First-principles data

Compound	Symmetry	Functional	Formation energy [eV/atom]	experiment
CaAg2NpS4	I-4m2	r2SCAN	-1.3	-
CoNi₂	Immm	r2SCAN	0.0	-
Sc2Fe2Si2C	C2/m	r2SCAN	-0.6	-
C₁₀H₆N₂O₄	P-1	r2SCAN+rVV10	-0.1	-
Sr2Rh3PdGa4	P-4m2	r2SCAN	-0.7	-
LaCuAl	Pnma	r2SCAN	-0.4	-
Y₂AuSi₂	P4/mbm	r2SCAN	-0.8	-
C₁₀H₂₀CdN₁₀O₁₀	P-1	r2SCAN+rVV10	-0.5	-
Cs₂NaYBr₆	P2₁/c	r2SCAN+rVV10	-2.1	-
BiPt₂O₆	P-31m	r2SCAN	-0.8	-
zeolite SSZ-24 (silicon(IV) oxide)	-	r2SCAN	-3.0	SiO2 (alpha, P3121): formation enthalpy = -910.94 kJ/mol (298 K)
Pd₆AlSn	P4/mmm	r2SCAN	-0.5	-
Sr2PdPtGa4	Amm2	r2SCAN	-0.7	-
Ra(BF₄)₂	C2/m	r2SCAN	-3.5	-
Y₄Si₃	I-43d	r2SCAN	-0.8	-
Na₄Pa₃UN₈	R-3m	r2SCAN	-1.4	-
Ca2CdNpO6	R3	r2SCAN+U	-2.9	-
NbAu4Zn	P4/mmm	r2SCAN	-0.2	-
PbCdNiO₄	Imma	r2SCAN+U	-1.2	-
C6H6BrNO2	P21/c	r2SCAN+rVV10	-0.4	-
Sr₆Bi₂AsI₃	C2/m	r2SCAN+rVV10	-1.5	-
Rb₂Y₄Cu₄S₉	C2/m	r2SCAN	-1.7	-
Li₂BiNpTe₄	P2/m	r2SCAN+rVV10	-0.9	-
GaAlS₃	P2₁/m	r2SCAN+rVV10	-0.9	-
Sr₉Sb₃N₂	P-3m1	r2SCAN+rVV10	-1.0	-
Fr₂RbF₃	Immm	r2SCAN	-2.8	-
LaFeGaAl₂	P4/mmm	r2SCAN	-0.4	-
RhPt9Ga2	P4/mmm	r2SCAN	-0.3	-
Ce₆Mg₂₃Ge	Fm-3m	r2SCAN	-0.1	-
TiFe₃Ni₁₂	P4/mmm	r2SCAN	-0.2	-
Sr3Al2Sb4	C2/m	r2SCAN+rVV10	-0.8	-
La₂Ag₅Zn₃	Ibam	r2SCAN	-0.2	-